Computed values

titanium-doped ZrO2 in the polar Pca2_1 phase, Ti on 6.25% of cation sites, -1% biaxial strain relative to the polar phase's (001) plane, lowest-energy orientation for this phase, one Zr30Ti2O64 SQS cell
functional: r2SCAN+rVV10
ECN of Ti: 6.1
mean bond length of titanium atoms: 2.019 Å
ECN of Zr: 6.8
mean bond length of zirconium atoms: 2.137 Å
ECN of O: 3.4
mean bond length of oxygen atoms: 2.126 Å

perovskite-type SrTiO3, (001) film clamped to the lattice of SrNbO3, space group Ima2
functional: r2SCAN+rVV10
remark: not checked against measurements
ECoN(Ti): 5.1
largest deviation of Ti from its ideal lattice site: 0.21 Å
largest deviation of O from its ideal lattice site: 0.19 Å